compound, space group, case, theory, remark, ⁶⁹Ga isotropic hyperfine coupling [MHz], axial hyperfine coupling constant b of ⁶⁹Ga (with A∥ = a + 2b) [MHz]
wurtzite GaN, P63mc, "Ge on Ga's site next to Li on Ga's site, charge +1, spin 1, about C1 symmetry, nucleus: Ga with 4 N at 1.92 to 1.95 Å, 3.88 Å from the atom with the most spin", PBEsol on HSE06 geometries, the isotropic part lacks core polarization, -36.2, 1.07